Simulation summary

## amorphous GaZnO_x (Ga/Zn = 1/5), Zn atom (bonded to 4 O; 3.70 Å from the defect) at an O vacancy (charge 0; the missing O was bonded to 1 Ga and 2 Zn; nearest metals Ga at 1.5 Å, Zn at 1.5 Å, Zn at 1.8 Å, Ga at 3.1 Å and Zn at 3.2 Å)
r²SCAN results
remark: not checked against measurements; a learned potential made the glass; with the core hole its sign may differ
initial-state Zn 1s core-level binding energy shift relative to the Zn average in the defect-free film: 0.15 eV
Zn 1s BE shift (initial state only, same atom, defective minus pristine): 0.00 eV

## amorphous GaZnO_x (Ga/Zn = 1/2), Zn atom (bonded to 4 O; 3.61 Å from the defect) at interstitial H (charge -1; as H on metal; nearest metals Ga at 1.6 Å, Zn at 1.7 Å, Zn at 2.8 Å, Ga at 3.1 Å and Zn at 3.4 Å)
r²SCAN results
remark: not checked against measurements; a learned potential made the glass; usually not the lowest form at this charge; includes a lasting rearrangement of the glass; without the cell's charged background, about 0.2 eV higher per unit of positive charge; with the core hole its sign may differ
initial-state Zn 1s core-level binding energy shift relative to the Zn average in the defect-free film: -0.36 eV
Zn 1s BE shift (initial state only, same atom, defective minus pristine): -0.05 eV

## amorphous InZnO_x (In/Zn = 1/3), Zn atom (bonded to 4 O; 3.37 Å from the defect) at an O vacancy with one H 4.1 Å away (charge -1; as H on metal; the missing O was bonded to 1 In and 3 Zn; the metals nearest to the vacant site are In at 1.4 Å, Zn at 1.8 Å, Zn at 2.1 Å, Zn at 2.7 Å and Zn at 3.3 Å)
r²SCAN results
remark: not checked against measurements; a learned potential made the glass; it may ionize in a larger cell; metals trap two of the electrons, and in HSE06 such forms are almost never as stable as charge +1; without the cell's charged background, about 0.2 eV higher per unit of positive charge; with the core hole its sign may differ
initial-state Zn 1s core-level binding energy shift relative to the Zn average in the defect-free film: -0.09 eV
Zn 1s BE shift (initial state only, same atom, defective minus pristine): 0.11 eV

## amorphous InZnO_x (In/Zn = 1/5), Zn atom (bonded to 4 O; 3.37 Å from the defect) at an O vacancy (charge +2; the missing O was bonded to 1 In and 2 Zn; nearest metals In at 2.1 Å, Zn at 2.3 Å, Zn at 2.4 Å, Zn at 3.1 Å and Zn at 3.1 Å)
r²SCAN results
remark: not checked against measurements; a learned potential made the glass; without the cell's charged background, about 0.2 eV higher per unit of positive charge; with the core hole its sign may differ
initial-state Zn 1s core-level binding energy shift relative to the Zn average in the defect-free film: -0.04 eV
Zn 1s BE shift (initial state only, same atom, defective minus pristine): -0.12 eV

## amorphous In-Ga-Zn oxide (In:Ga:Zn = 1:3:6), Zn atom (bonded to 4 O; 2.05 Å from the defect) at an O vacancy with one H 4.0 Å away (charge -1; as H on metal; the missing O was bonded to 2 Ga and 2 Zn; the metals nearest to the vacant site are Ga at 1.3 Å, Zn at 1.8 Å, Zn at 2.0 Å, Zn at 3.1 Å and Ga at 3.6 Å)
r²SCAN results
remark: not checked against measurements; a learned potential made the glass; metals trap two of the electrons, and in HSE06 such forms are almost never as stable as charge +1; includes a lasting rearrangement of the glass; without the cell's charged background, about 0.2 eV higher per unit of positive charge; with the core hole its sign may differ
initial-state Zn 1s core-level binding energy shift relative to the Zn average in the defect-free film: 0.07 eV
Zn 1s BE shift (initial state only, same atom, defective minus pristine): 0.10 eV

## amorphous Ga-Zn oxide (Ga:Zn = 1:1), Zn atom (bonded to 4 O; 3.28 Å from the defect) at an O vacancy (charge 0; the missing O was bonded to 1 Ga and 3 Zn; nearest metals Zn at 1.6 Å, Ga at 1.6 Å, Zn at 1.8 Å, Ga at 3.0 Å and Zn at 3.0 Å)
r²SCAN results
remark: not checked against measurements; a learned potential made the glass; with the core hole its sign may differ
initial-state Zn 1s core-level binding energy shift relative to the Zn average in the defect-free film: -0.40 eV
Zn 1s BE shift (initial state only, same atom, defective minus pristine): -0.06 eV